Computed values

formula, space group, system, theory, remark, result
monoclinic Ga3AlP2As2, #8, uniaxial strain ε = +1.5% along [001], r²SCAN+D4, -, volume 21.5 Å³ per atom
orthorhombic Ba2Fe4P3Br3, #38, uniaxial strain ε = +1.5% along [100], PET-OMat-S (machine-learned potential), -, "energy relative to the unstrained cell 0.819 meV/atom; uniaxial stress, positive in tension 0.713 GPa"
AlB2-type niobium diboride, #191, ε_biax = -1.2% in the (0001) plane, PBEsol, without LO-TO splitting, highest zone-center phonon frequency 844 cm⁻¹
monoclinic HfTi2VO8, #3, ε_biax = +1.6% in the (010) plane, r2SCAN, -, calculated band gap 0.29 eV
LaYAl2O6, Imm2, -, PBE, -, mean electron effective mass 0.85 electron masses
tetragonal TaSbO5, #107, -, PBEsol, -, mean electron effective mass 0.98 electron masses
cubic perovskite magnesium metatitanate, -, -, PBE, -, shear modulus (Hill average) 86.03 GPa; Young's modulus (Hill average) 222.7 GPa; elastic constant C11 332.9 GPa; elastic constant C12 104.2 GPa; elastic constant C44 71.03 GPa
orthorhombic TaMnFe, #38, "[100] axis strained by -3%, remaining dimensions unchanged", PBEsol, -, net magnetic moment 0.03 μB per atom